First-principles data

We ran r²SCAN on non-crystalline tantalum-titanium (51 at.% Ta and 49 at.% Ti) (remark: a learned potential made the glass; some cells are partly ordered; not converged) and found that its thermoelectric power at room temperature is 4.0 uV/K.

When amorphous Mo52W33B15 is calculated with r²SCAN (remark: a learned potential made the glass; not converged), the thermoelectric power at room temperature is -2.0 uV/K.

We ran r²SCAN on non-crystalline NiZr (remark: a learned potential made the glass; not converged) and found that its thermoelectric power at room temperature is 2.3 uV/K.

We ran r²SCAN on non-crystalline zirconium-copper (76 at.% Zr and 24 at.% Cu) (remark: a learned potential made the glass; not converged) and found that its thermoelectric power at room temperature is 2.2 uV/K.

When non-crystalline TiAl is calculated with r²SCAN (remark: a learned potential made the glass; some cells are partly ordered; not converged), the thermoelectric power at room temperature is 0.9 uV/K.

When non-crystalline zirconium-niobium-boron (67 at.% Zr, 11 at.% Nb and 22 at.% B) is calculated with r²SCAN (remark: a learned potential made the glass; not converged), the thermoelectric power at room temperature is 2.6 uV/K.

We ran r²SCAN on non-crystalline W3Ir2 (remark: a learned potential made the glass; not converged) and found that its thermoelectric power at room temperature is 3.4 uV/K.

When non-crystalline zirconium-titanium-nickel (54 at.% Zr, 24 at.% Ti and 22 at.% Ni) is calculated with r²SCAN (remark: a learned potential made the glass; not converged), the thermoelectric power at room temperature is 1.5 uV/K.

When amorphous Ni44Ta31B18P7 is calculated with r²SCAN (remark: a learned potential made the glass; not converged), the thermoelectric power at room temperature is 0.5 uV/K.

When non-crystalline zirconium-nickel-copper-silicon (54 at.% Zr, 21 at.% Ni, 17 at.% Cu and 8 at.% Si) is calculated with r²SCAN (remark: a learned potential made the glass; not converged), the thermoelectric power at room temperature is 1.4 uV/K.

We ran r²SCAN on non-crystalline zirconium-boron (62 at.% Zr and 38 at.% B) (remark: a learned potential made the glass; not converged) and found that its thermoelectric power at room temperature is -0.5 uV/K.

When non-crystalline molybdenum-yttrium-zirconium-aluminum (51 at.% Mo, 20 at.% Y, 17 at.% Zr and 12 at.% Al) is calculated with r²SCAN (remark: a learned potential made the glass; not converged), the thermoelectric power at room temperature is 0.8 uV/K.

When non-crystalline zirconium-tantalum-silicon (55 at.% Zr, 25 at.% Ta and 20 at.% Si) is calculated with r²SCAN (remark: a learned potential made the glass; not converged), the thermoelectric power at room temperature is 0.5 uV/K.

When amorphous Ni63Zr37 is calculated with r²SCAN (remark: a learned potential made the glass; not converged), the thermoelectric power at room temperature is -0.9 uV/K.